Simulation summary

## InAl3As2Sb2 [R3m]
MACE-MPA-0+D3(BJ) (machine-learned potential) results
remark: without LO-TO splitting
top zone-centre optical mode: 354 1/cm

## Ir3HfCa2 (10-10) [P6_3/mmc], 9.8 Å film
HSE06 results
computed energy gap: 0.00 eV

## Ni6Pt2LaCaB2 [P6/mmm], neutral B-on-Pt antisite defect, 36-atom cell, from the pure elements
HSE06 results
remark: doubtful: it includes the strain energy of another functional's geometry
formation enthalpy: 2.46 eV

## Ba2Se3S [P1], P substituting for Se (site 2 of 3), 1 in 18
r2SCAN results
unit-cell edge length a: 4.911 Å
unit-cell edge length b: 5.424 Å
lattice parameter c: 8.597 Å
mean dopant-site bond length (CN = 2): 2.231 Å
relative change in mean atomic volume: 0.223 %